Computed values

According to HISS, the N_i defect in β-Si3N4 (net spin 1 μB at charge 0 and 0 μB at charge -1, in a metastable form at charge -1) (remark: such values missed their lab check) has an E_em^vert (e⁻ capture, initial q = 0) of 2.20 eV, a vertical absorption energy for exciting an electron from the defect at charge -1 to the conduction band of 4.30 eV, a vertical emission energy for radiative capture of a hole by the defect in charge state -1 of 2.32 eV and a vertical photoionization energy for hole emission from charge state 0 of 4.43 eV.

At the HISS level, the Au_i defect in monoclinic HfO2 (P21/c) (net spin 0 μB at charge +3 and 1 μB at charge +2) (remark: one charge is never the lowest (negative U); such values missed their lab check) shows an E_em^vert (e⁻ capture, initial q = +3) of 2.32 eV and a vertical absorption energy for exciting an electron from the defect at charge +2 to the conduction band of 5.27 eV.

At the HSE06 level, O on Ge's site in diamond-cubic Ge (Fd-3m) (net spin 0 μB at charge 0 and 1 μB at charge -1) (remark: it has rearranged away from the named sites; such energies were too low in their lab check) shows an E_em^vert (e⁻ capture, initial q = 0) of 0.35 eV, a vertical absorption energy for exciting an electron from the defect at charge -1 to the conduction band of 0.57 eV, a vertical emission energy for radiative capture of a hole by the defect in charge state -1 of 0.22 eV and a vertical photoionization energy for hole emission from charge state 0 of 0.44 eV.

According to HSE06, C on O's site in β-Ga2O3 (C2/m) (on the O site with 3 Ga neighbours at a mean 1.91 Å, net spin 1 μB at charge +3 and 0 μB at charge +2, in a metastable form at charge +2) (remark: it has rearranged away from the named sites; one charge is never the lowest (negative U); the host also self-traps holes; such energies were too low in their lab check) has a vertical emission energy for radiative capture of a hole by the defect in charge state +2 of 0.94 eV and a vertical photoionization energy for hole emission from charge state +3 of 4.15 eV.